Simulation summary

Within WC, Co2Mo2W (I4mm, tetragonal) (remark: doubtful: it includes the strain energy of another functional's geometry) is found to have an E_form of 0.1 eV/atom.
NiSc2Li (P4/mmm, tetragonal) was studied in MACE-MPA-0 (machine-learned potential), where its E_form equals -0.2 eV/atom.
Zr2Ag2Tl3Sn (Fmmm) was studied in rMS-RPBEl (remark: doubtful: it includes the strain energy of another functional's geometry), where its E_form equals -0.2 eV/atom.
Within rev-vdW-DF2, MnTe2 (Cmce, orthorhombic) is found to have an E_form of -0.2 eV/atom. Experiment gives MnTe2 (cubic, Pa-3) a formation enthalpy of -123.4 kJ/mol (298 K).
Within PBE+U, Na2Ni5Ge4O14 (P-1) is found to have an E_form of -1.7 eV/atom.
Within MS-B86bl, GaCuMg2Se4 (I-4, tetragonal) is found to have an E_form of -0.8 eV/atom.
Cd4Mg2Se4TeS (Cm, monoclinic) was studied in PBEsol, where its E_form equals -0.7 eV/atom.
Within PBEsol, PbBaSeTe (R3m, rhombohedral) is found to have an E_form of -1.1 eV/atom.
Within PBEsol, Pt3C (P6322, hexagonal) is found to have an E_form of 0.4 eV/atom.
As2Se3 (P-3m1, trigonal) was studied in vdW-DF3-opt2, where its E_form equals -0.1 eV/atom. When As2Se3 (phase not stated) is measured, the formation enthalpy is -103 kJ/mol (single crystal, 298.15 K, uncertainty 21 kJ/mol, direct synthesis calorimetry).
Mg7PbS6Se2 (P3m1, trigonal) was studied in r2SCAN, where its E_form equals -1.4 eV/atom.
Within r2SCAN, Mg3CdPbSeTe4 (Cm) is found to have an E_form of -0.8 eV/atom.